At the DFT (r2SCAN) level, ScAg8 [I4/mmm] shows a heat of formation of -0.05 eV atom⁻¹.

At the DFT-PBEsol level, Cs3KSc2In2O8 [C2/m] shows a heat of formation of -2.10 eV atom⁻¹.

At the DFT (r2SCAN) level, ScCuSnSe₂Te [Cmcm, orthorhombic] shows a heat of formation of -0.86 eV atom⁻¹.

At the PBEsol+D3(BJ) level, AuAlSeS [Cm, monoclinic] shows a heat of formation of -0.60 eV atom⁻¹.

According to DFT-PBEsol, Zr4CuAu3In4 [P-43m] has a heat of formation of -0.48 eV atom⁻¹.

At the PET-OMat-S (machine-learned potential) level, TiIn [Pmma, orthorhombic] shows a heat of formation of -0.10 eV atom⁻¹.

According to DFT (r2SCAN), Zr₃TiNb₂Sb₂ [I4mm, tetragonal] has a heat of formation of -0.42 eV atom⁻¹.

At the DFT (LDA) level, AlZrTaO₆ [P4₂nm, tetragonal] (remark: doubtful: it includes the strain energy of another functional's geometry) shows a heat of formation of -3.52 eV atom⁻¹.

According to hybrid DFT (HSE06), Cs3RbTl2Cl10 [Pmm2] has a heat of formation of -1.46 eV atom⁻¹.

According to hybrid DFT (HSE06), GdMn2Si2 [I4/mmm] (remark: doubtful: it includes the strain energy of another functional's geometry) has a heat of formation of -0.30 eV atom⁻¹.

According to TM, a sheet of WReSSe₃ [Pmn2₁, orthorhombic] (1 layer) (remark: doubtful: it includes the strain energy of another functional's geometry) has a heat of formation of -0.39 eV atom⁻¹.

According to BEEF-vdW, Cs₂MgSn [Cmcm, orthorhombic] has a heat of formation of -0.17 eV atom⁻¹.

According to DFT-PBEsol, Cu₄In₂SnBi [Pmm2, orthorhombic] has a heat of formation of 0.01 eV atom⁻¹.

At the DFT-PBEsol level, Ti₅Zn₂Ga₅ [C2/m, monoclinic] shows a heat of formation of -0.41 eV atom⁻¹.

At the MS-PBEl level, ZrW2CrMo2N6 [P312] shows a heat of formation of -0.33 eV atom⁻¹.

According to DFT-PBEsol, Ca₄PdAu₃Al₄Ge₄ [R3m, rhombohedral] has a heat of formation of -0.55 eV atom⁻¹.

At the PET-MAD-S 1.6 (machine-learned potential) level, Nb₅S₄ [I4/m, tetragonal] shows a heat of formation of -1.03 eV atom⁻¹.

According to MACE-MPA-0+D3(BJ) (machine-learned potential), CdZn₆O₇ [C2, monoclinic] has a heat of formation of -1.50 eV atom⁻¹.

According to DFT (r2SCAN), Ca3ScTi2O9 [P-3m1] has a heat of formation of -3.23 eV atom⁻¹.

At the DFT (r2SCAN) level, Ti₂Cu₃Al [Cmmm, orthorhombic] shows a heat of formation of -0.18 eV atom⁻¹.

According to optB88-vdW, TaMoReSe₆ [Cm, monoclinic] has a heat of formation of -0.63 eV atom⁻¹.

According to PET-OMAD-S (machine-learned potential), Y₆Rh₂Al₅InGe₄ [Amm2, orthorhombic] has a heat of formation of -0.89 eV atom⁻¹.

At the SevenNet-l3i5 (machine-learned potential) level, Co₃Cu₃Ni₂ [P2/m, monoclinic] shows a heat of formation of 0.06 eV atom⁻¹.

At the DFT (r2SCAN) level, AgIn₅ [Cmmm, orthorhombic] shows a heat of formation of 0.03 eV atom⁻¹.

At the r2SCAN+D3(BJ)+SOC level, HfPdGe [Pnma, orthorhombic] shows a heat of formation of -0.88 eV atom⁻¹.

At the DFT (r2SCAN) level, La₄SbSe₂S [Imma, orthorhombic] shows a heat of formation of -2.10 eV atom⁻¹.

At the DFT (r2SCAN) level, Mn₃Fe₂Co₆Ge [Imm2, orthorhombic] shows a heat of formation of -0.23 eV atom⁻¹.

At the BEEF-vdW level, Ta4V4GaGe3 [P2/m] (remark: doubtful: it includes the strain energy of another functional's geometry) shows a heat of formation of -0.22 eV atom⁻¹.

According to DFT (LDA), SnSi₃CGe₃ [R3m, rhombohedral] has a heat of formation of 0.23 eV atom⁻¹.

According to DFT (r2SCAN), ScWCr₄ [F4̄3m, cubic] has a heat of formation of 0.24 eV atom⁻¹.

According to DFT (LDA), barium stannate (BaSnO₃) [R3̄, rhombohedral] (remark: doubtful: it includes the strain energy of another functional's geometry) has a heat of formation of -2.52 eV atom⁻¹.

According to DFT-PBEsol, Sn2Ge3SeTe4 [R3m] has a heat of formation of -0.20 eV atom⁻¹.